Formula; Space group; System; Theory; Remark; Result
LuAlTa2O8; P2; -; SCAN; -; mean electron mass 2.41 electron masses
Fr4TeO5; I4; -; HSE06; -; "calculated widest gap near the Fermi level 2.891 eV; calculated gap between filled and empty levels 2.891 eV"
Ta3V3Rh2; R32; (10-10) surface, 4.0 Å film; MACE-MPA-0 (machine-learned potential); -; surface energy 2.5 J/m²
Fe2RuZr3; P4/mmm; -; HISS; doubtful: the cells may be in different spin or electronic states, so their differences needn't come from the stated change; "density of states within about 0.2 eV of the Fermi level 0.298 states/eV per atom; spin polarisation near the Fermi level 23.77 %; largest spin moment on one atom 1.683 μB"
NbBi2NaO6; P2_1/c; (010) face, 6.0 Å thick; r²SCAN+D3(BJ)-ATM; -; calculated band gap 3.3 eV
Sn2AgPd2; P-3m1; (10-10) face, 11.8 Å thick; MS-B86bl; -; density of states within about 0.2 eV of the Fermi level 0.389 states/eV per atom
HgMg2S3; Fdd2; (010) face, 6.1 Å thick; HSE06; -; surface energy 0.4 J/m²
Ga4Cu2YCa; Amm2; (010) face, 10.6 Å thick; HSEsol; -; work function 3.9 eV